Simulation summary

L12 Ir3V(311) surface, 3.4 Å thin film
functional: DFT-LDA
WF: 4.7 eV

In5AlP5Sb (space group P3m1), Si substituting for P (site 2 of 5), 1 in 15
functional: GGA-PBEsol
remark: doubtful: the moment doesn't fit the electron count, so bands are partly filled on this k-mesh
calculated gap between the highest occupied and lowest unoccupied levels: 0.000 eV

SrZnOTe (space group P63mc)
functional: r²SCAN
average volume per atom: 23 A^3/atom

AgAuLa2Mg4(110) surface (space group Amm2, No. 38), 4.0 Å thin film
functional: HSE
WF: 2.6 eV

SnPt5(100) surface (space group C2/m, No. 12), 8.3 Å thin film
functional: HISS
WF: 5.1 eV

InPdZr6(100) surface (space group I4/mmm, No. 139), 4.4 Å thin film
functional: WC
WF: 3.3 eV

Tl5F3Br2(010) surface (space group C2/m, No. 12), 4.3 Å thin film
functional: HSE03+SOC
calculated minimum direct energy gap: 3.811 eV

TlAg2NaSe2(11-20) surface (space group P-3m1, No. 164), 11.1 Å thin film
functional: MS1
remark: doubtful: it includes the strain energy of another functional's geometry
γ_surf: 0.3 J/m²

Cr8TaZr3 (space group Cm, No. 8), Mo substitutional on Zr (next to 12 Cr, 3 Ta and 1 Zr), 1 of 9 replaced
functional: vdW-DF-cx
remark: doubtful: it includes the strain energy of another functional's geometry
energy of substitution: 0.5 eV

theta-Ga2Cu (space group P4/mmm, No. 123), Si substitutional on Ga, 25% Si-doped
functional: r²SCAN
D(E) averaged from about 0.4 eV below to about 0.4 eV above E_F: 0.240 states/eV per atom

gamma-gallium monoselenide, Bi substitutional on Ga (site 1 of 2), 1 of 14 replaced
functional: mBEEF
remark: doubtful: it includes the strain energy of another functional's geometry
energy of substitution: 2.1 eV

IrMn2Si (space group F-43m, No. 216), As substitutional on Si, 1 of 8 replaced
functional: DFT-LDA
D(E) averaged from about 0.4 eV below to about 0.4 eV above E_F: 0.703 states/eV per atom
spin polarisation of the electronic states near the Fermi level: 72.13 %
cell spin magnetic moment: 24.83 Bohr magnetons
maximum atom-resolved spin moment: 2.967 Bohr magnetons

NiPd2Ge4(11-20) surface (space group R-3m, No. 166), 3.9 Å thin film
functional: HSE
WF: 4.8 eV

InCu2Pt3 (space group C2/m, No. 12), Pd substitutional on Pt (next to 6 Cu, 2 In and 4 Pt), 1 of 18 replaced
functional: HSE
D(E) averaged from about 0.4 eV below to about 0.4 eV above E_F: 0.260 states/eV per atom

ZnCo2Y (space group R3m, No. 160)
functional: HSE
D(E) averaged from about 0.2 eV below to about 0.2 eV above E_F: 0.317 states/eV per atom
spin polarisation of the electronic states near the Fermi level: 53.05 %
maximum atom-resolved spin moment: 1.974 Bohr magnetons

Ni2Cu3Al2In3 (space group Cm)
functional: HSE
D(E) averaged from about 0.4 eV below to about 0.4 eV above E_F: 0.243 states/eV per atom